Simulation summary

| crystal | system | functional | remark | transition level above valence band (+1/-1) [eV] | transition level below conduction band (+1/-1) [eV] |
|---|---|---|---|---|---|
| C-type Dy₂O₃ | As dopant on an O site | r2SCAN with HSE06 band edges | the host's gap may be too narrow; this method missed its lab check; 4f levels left out | 3.41 | 2.04 |